Simulation summary

Ge jump along CH2–Si(IV)–CH2, with CH2 substituted for O, in model D of the SiO2/Si(110) interface (around site 6, Si–O–Si bond angles 127° and 123°) / PET-MAD (a learned potential) / E_final − E_initial for the jump: -0.719 eV / E_mig: 0.381 eV